bare Ru(0001) surface, (tert-butylimido)tris(dimethylamido)tantalum adsorbed on a full inhibitor layer of (dimethylamino)trimethylsilane (bound by SiMe3(NMe2) → SiC5H14N* + ½ H2; 1.9 per nm²), 1.57 nm² cell by rev-vdW-DF2//r2SCAN+rVV10 (remark: not checked against measurements) => E_ads of the molecule (negative = bound) -0.17 eV
polar orthorhombic (Pca21) Hf0.5Zr0.5O2 with Sc on 12.5% of the cation sites and Ta on 12.5% of the cation sites, stress-free, one quasi-random Hf12Zr12Sc4Ta4O64 cell, uniform polarization reversal with the polar and spacer layers swapping roles by LDA (remark: the same calculation in r2SCAN+rVV10 missed its lab check; another path to the same state is lower; real films switch at far lower fields) => intrinsic coercive field from max. dE/dP along the path, forward switching 19.0 MV/cm, intrinsic coercive field from max. dE/dP along the path, backward switching 18.0 MV/cm
gas-phase dissociation Hf(EtCp)(NMe2)3 → Hf(NMe2)3 + EtCp by B2GP-PLYP-D3(BJ)//ωB97X-D3(BJ) (remark: not checked against measurements) => D_0 4.51 eV
H2O adsorbed on Si(100)-(2×1) with one OH and one H per dimer, all OH on the same side of the row, coverage 0.85 per nm², intact by RPA@PBEsol//r2SCAN+rVV10 (remark: not checked against measurements) => ΔE_ads (negative means binding) -0.53 eV
regular Si-N bond near the interface of nitrided SiO2 on Si(001), 1.5 Å into the amorphous SiO2 from interface 1, total charge 0, reaction: Si-N + H2O → Si-OH + H-N by r2SCAN (remark: one path at one site in one model; not checked against measurements) => forward activation energy 1.17 eV, reverse barrier 0.96 eV, reaction energy (negative = exothermic) 0.21 eV
methylated amorphous SiO2 (a model of SiOCH), with 2.8 Si-CH3 and 1.4 OH per nm², carrying the product of O-H* + Mo(NtBu)2(NMe2)2 → O-Mo(NtBu)2(NMe2)* + HNMe2, H2 adsorbed, 1.45 nm² cell, gas at 10 Pa by transition-state theory on rev-vdW-DF2//r2SCAN+rVV10 (remark: not checked against measurements; one patch of a glass that a learned potential made; the reference surface relaxed to a lower form; the slab may have a lower form) => lg θ_eq for molecular adsorption at 250 °C, with no reactions considered -8.1
Si2N2O (Cmc21), O on N's site next to a vacancy of N, in its lowest form at each charge by HSE06 (remark: not checked against measurements) => V_rel (q = 0) -2.2 Å3, dE_f/dε for biaxial strain in the (001) plane, tension positive, q = 0 -128 meV/%, dE_f/dε (uniaxial stress ∥ [100], tensile ε > 0, q = 0) -16 meV/%
Zr(NMe2)4 adsorbed on hydroxylated wurtzite ZnO(10-10), with 3.0 terminal OH, 3.0 bridging OH and 3.0 H2O per nm², coverage 0.75 per nm², intact by rev-vdW-DF2//r2SCAN+rVV10 (remark: not checked against measurements; the gap nearly closes, so it's sensitive to the cell and method; at best metastable, as a reacted form is lower in r2SCAN+rVV10; a bond of the surface opens) => ΔE_ads (negative means binding) -1.12 eV
MoOBr3 adsorbed on Mo/N-terminated β-Mo2N(001) by detailed balance with unit sticking on rev-vdW-DF2 (remark: this method missed its lab check on binding energies) => log10 of the thermal desorption rate constant k_des in s⁻¹ at 200 °C -39.9, log10 of the thermal desorption rate constant k_des in s⁻¹ at 300 °C -29.5, log10 of the thermal desorption rate constant k_des in s⁻¹ at 400 °C -22.3
bare W(110) versus hydroxylated monoclinic ZrO2(-111), with 4.5 bridging OH per nm², initial uptake of tetrakis(dimethylamido)hafnium after the inhibitor butanal (100 Pa; a full layer wherever it stays), precursor at 10 Pa by transition-state theory on rev-vdW-DF2//r2SCAN+rVV10 (no better than guessing on published processes) (remark: this method missed its lab check on sticking probabilities; first steps on ideal surfaces, not a film's selectivity; this approach missed its lab check on selectivity; uptake on W(110) may be too high; uptake on ZrO2 is rough) => log10 uptake rate on W(110) minus log10 uptake rate on ZrO2 at 150 °C -19.7, log10 uptake rate on W(110) minus log10 uptake rate on ZrO2 at 250 °C -18.0, log10 uptake rate on W(110) minus log10 uptake rate on ZrO2 at 350 °C -16.8
monoclinic P21/c Hf0.5Zr0.5O2 co-doped with Sc (12.5%) and Nb (12.5%) on the cation sublattice, stress-free, one quasi-random Hf12Zr12Sc4Nb4O64 cell by HSE06 => mean static relative permittivity at constant strain 19.6, smallest eigenvalue of the static ε_r tensor at zero strain change 16.1, second-largest principal static permittivity at constant strain 20.3, highest principal component of the static clamped-strain permittivity 22.3
one Ir atom on free-standing monolayer 1H-MoSe2 with O in place of one Se of the upper face by RPBE on r2SCAN+rVV10 geometries (remark: not checked against measurements; a trap on the path costs more to leave; from below, a trap on the path costs more to leave) => permeation barrier through the sheet from the upper side, relative to the adsorption site where the atom lands 0.97 eV, energy barrier for penetration through the sheet from below, measured from the landing site 1.45 eV
elementary step *Al(N(CH3)2)Cl2 → *Al(N(CH3)2)Cl + *Cl on RhAl(110) (Al/Rh-terminated) by rev-vdW-DF2 => Al-Cl bond length in the transition state (breaking bond) 2.74 Å, TS imaginary mode frequency with a frozen slab (absolute value) 77 1/cm, q_Bader(ads) at the TS -0.26 e, ZPVE correction to the forward barrier height -0.02 eV
the gas-phase reaction SiMe3(NH2) → SiMe3 + NH2 by a collision-limit estimate on CCSD(T)//PBE0-D3(BJ) (remark: not checked against measurements) => upper bound on log10(k∞/s⁻¹) at 200 °C -31.7, upper bound on log10(k∞/s⁻¹) at 300 °C -23.0, upper bound on log10(k∞/s⁻¹) at 400 °C -17.0
adsorbed F atom on F-precovered Ir(211), precoverage 14.6 × 10¹⁴ cm⁻², 1.09 nm² cell by rev-vdW-DF2 (remark: the layer rearranges into a higher form than its reference, and a lower one may exist; the layer has a lower arrangement that the search missed) => minimum adsorbate–surface F–Ir distance 1.92 Å
cubic zirconium trialuminide (Al3Zr) (Pm-3m), C at an interstitial site (C(i)) by r2SCAN => relaxation volume in a 216-site supercell 9.2 Å3, nearest defect atom–Al distance 2.02 Å, Q_Bader(C), defect atom -3.30 e
the gas-phase ion-pair formation e⁻ + CF3CH2OCF2CHF2 → CF3CH2OCF2⁺ + CHF2⁻ + e⁻, parent molecule: 1,1,2,2-tetrafluoroethyl 2,2,2-trifluoroethyl ether by B2GP-PLYP-D3(BJ)//ωB97X-D3(BJ) (remark: not checked against measurements) => thermochemical threshold at 0 K 10.89 eV
pristine W(110), C atom (bonded to H and 2 O, and to W of the surface) of intact adsorbed HCOOH, coverage 0.88 per nm² by r2SCAN ΔSCF on r2SCAN+rVV10 geometries (remark: not checked against measurements) => C 1s core-level shift relative to C bonded to H and 2 O in gas-phase HCOOH, with the work function of the adsorbate-free surface added -4.46 eV, initial-state part of the C 1s shift (relative to C bonded to H and 2 O in gaseous HCOOH, after adding the adsorbate-free surface's work function) -0.25 eV, final-state (screening) part of the C 1s shift (relative to C bonded to H and 2 O in gaseous HCOOH, after adding the adsorbate-free surface's work function) -4.21 eV
cubic V3Co (Pm-3n), r2SCAN structure by LAK + Boltzmann transport with a constant mean free path (remark: not checked against measurements) => orbital contribution to the transverse MR ratio (3-axis avg., B·λ = 100 T·nm) 0.67 %, orbital contribution to the transverse MR ratio (3-axis avg., B·λ = 1000 T·nm) 26 %, longitudinal orbital magnetoresistance Δρ/ρ at Bℓ = 100 T nm, averaged over three axes 0.20 %, longitudinal orbital magnetoresistance Δρ/ρ at Bℓ = 1000 T nm, averaged over three axes 3.3 %
free pair of neutral ruthenium and platinum atoms, lowest electronic state found by scalar-relativistic r2SCAN => energy of the second-lowest electron configuration found relative to the lowest at r = 1.5 Å 0.64 eV, energy of the second-lowest electron configuration found relative to the lowest at r = 1.6 Å 0.24 eV, energy of the second-lowest electron configuration found relative to the lowest at r = 1.8 Å 0.43 eV, energy of the second-lowest electron configuration found relative to the lowest at r = 2 Å 0.81 eV, energy of the second-lowest electron configuration found relative to the lowest at r = 2.2 Å 0.61 eV
rearranged form of bare C54-TiSi2(001), after adsorbing 23.0 H per nm², reaction 1/2 H2(g) → H(surface), 1.57 nm² cell by RPBE//r2SCAN+rVV10 (remark: not checked against measurements; a rebuilt layer, which a real surface needn't reach) => ΔE_r averaged over coverage from 0 to this value 0.02 eV, mean energy change of the reaction on going from 15.3 nm⁻² to this coverage 0.03 eV
hydrolytic cleavage of the silicon–carbon bond in Si(OH)F2-CH2SiH3 (a molecular model for SiC or SiCO) by liquid water, 3 further explicit waters, in pure water, associative path by r2SCAN-D4/SMD//B3LYP-D4 (remark: this method missed its lab check; in ωB97M-V/SMD it lies below a neighboring minimum, so is no barrier from that side) => Gibbs free energy change at 25 °C from the separated reactants to transition state 1 (Si-O bond-forming step) 32.3 kJ mol⁻¹
surface reaction MoCl4_ads + Si_ads → MoCl3_ads + SiCl_ads on Si-terminated tetragonal MoSi2(112) by rev-vdW-DF2 (remark: the surface itself rearranges) => Mo-Cl bond length in the transition state (breaking bond) 2.76 Å, Cl···Si distance in the TS geometry (bond making) 2.32 Å, TS imaginary mode frequency with a frozen slab (absolute value) 71 1/cm, q_Bader(ads) at the TS -0.95 e, ZPVE correction to the forward barrier height 0.00 eV
Si2H6* dissociation to 2 SiH3* on Mo(110) pre-covered with 8.0 O atoms/nm², 1.12 nm² cell by RPBE//rev-vdW-DF2 (remark: the layer rearranges into a higher form than its reference, and a lower one may exist; an adsorbate has partly split; an adsorbed state may be short-lived; it may split as it lands) => transition-state energy relative to the adsorbed reactant 0.52 eV